Computed values

Q: What does r2SCAN+rVV10 give for the etch step (*Ge)2GeF2 + HF(g) + HF(g) → (*Ge)GeF3 + *GeH + HF(g) (HF breaking the Ge-Ge back bond, with a second HF as the proton's relay; once the site has reacted with 1 HF) on H-covered Ge(111) with one adatom bound to each topmost Ge (1.25 nm² supercell) (remark: its k-points omit Γ, so the gap may be too wide)?
A: The vacuum-referenced highest occupied eigenvalue of the slab prior to the step is -5.20 eV, the lowest unoccupied orbital energy of the initial slab on the absolute vacuum scale is -3.65 eV and the position of the slab's highest occupied electronic level after the step and loss of any gaseous product (vacuum level set to zero) is -5.45 eV.

Q: What does r2SCAN+rVV10 give for the reaction O-AlMeCl* + H → O-AlMe* + HCl (ligand's removal by a hydrogen atom; following O-H* + AlMe2Cl → O-AlMeCl* + CH4; the grafted Al is bonded to one O and one OH of the surface) on α-cristobalite SiO$_2$(101) surface with 4.9 single silanol groups/nm² (1.63 nm² surface cell)?
A: The position of the slab's highest filled level on the vacuum scale prior to the reaction step is -7.32 eV, the position of the initial slab's lowest empty electronic state relative to E$_{vac}$ is -1.81 eV and the change in outward electric dipole moment per cell on forming the activated complex from the unreacted surface is 0.11 e Å.

Q: What does r2SCAN+rVV10 give for the etch step (*Si)2(*SiH)SiF + HF(g) + H2O(g) → (*Si)(*SiH)SiF2 + *SiH + H2O(g) (HF breaking the Si-Si back bond, with H2O as the proton's relay; doped with P; P in place of a subsurface Si, two bonds from the site) on H-terminated Si(100)-(2×1) (one H per dimer atom) (1.18 nm² supercell) (remark: for very heavy doping, and the dopant's effect is uncertain by about 0.1 eV; its k-points omit Γ, so the gap may be too wide)?
A: The position of the slab's highest occupied electronic level after the step and loss of any gaseous product (vacuum level set to zero) is -4.90 eV and the lowest unoccupied energy level of the slab relative to vacuum after the reaction step and removal of any gaseous product is -4.17 eV.

Q: What does r2SCAN+rVV10 give for the etch step *GaBr2 + Br2(g) → *GaBr2-Br + Br (on 1 P), where Br is shared with Ga (Br2 splitting its Br-Br bond; once the site has reacted with 2 Br2) on GaP(110) (clean surface) (1.25 nm² supercell) (remark: its k-points omit Γ, so the gap may be too wide)?
A: The vacuum-referenced highest occupied eigenvalue of the slab prior to the step is -6.23 eV and the lowest unoccupied orbital energy of the initial slab on the absolute vacuum scale is -4.47 eV.